| Crystal | Case | Functional | Remark | Result |
|---|---|---|---|---|
| α-cristobalite SiO2(101) with a single-silanol density of 4.9 nm⁻² | band of the bend of CH bonded to two C and Hf (the 4th highest in wavenumber of 5 such; 2 modes per cell) at the reacting site before the step O-Hf(C5H5)(NMe2)2* → O-HfH(C5H5)(NMe2)* + MeN=CH2 (earlier: HfCp(NMe2)3 binds at O-H and loses NMe2 as HNMe2), cell area 1.6 nm² | rev-vdW-DF2 | such values missed their lab check in r2SCAN+rVV10 | intensity-weighted harmonic frequency ΣI_iω_i/ΣI_i 879 cm⁻¹ |
| Si(111), with one H on each top Si atom | band of the Si-Si stretch of Si bonded to three C and Si (mixed with the motion of the slab's own bonds; one mode per cell) at the reacting site after the step Si-H* + SiMe3(NMe2) → Si-SiMe3* + HNMe2, 1.2 nm² cell | r2SCAN+rVV10 | the product may have lower forms; less sure, as it couples to atoms that were held | harmonic normal-mode frequency 422 cm⁻¹; harmonic wavenumber after deuteration (H → D) 410 cm⁻¹ |
| monoclinic hafnium oxide | C_O–Sc_Hf pair, charge +2, at a 3-fold site of O, C1 symmetry, local vibrational mode: the 2nd highest of 2, mainly a stretch of O-C | HSE06 at r2SCAN's lattice | its lab check passed, but had no case like this; may lie within the host's longitudinal optical band | mode frequency (harmonic) 933 cm⁻¹ |
| (0001)-oriented β-Si3N4 with 6.0 NH2 and 6.0 NH surface species per nm² | band of the torsion of NH2 bonded to N (mixed with the skeletal bend at Mo bonded to four F and two N; one mode per cell) at the reacting site after the step N-MoF5* + N2H4 → N-MoF4(NHNH2)* + HF (earlier: MoF6 binds at N-H and loses F as HF; one surface proton had also moved), cell area 1.5 nm² | r2SCAN+rVV10 | such values missed their lab check in r2SCAN+rVV10; the product may have lower forms; less sure, as it couples to atoms that were held | harmonic normal-mode frequency 310 cm⁻¹ |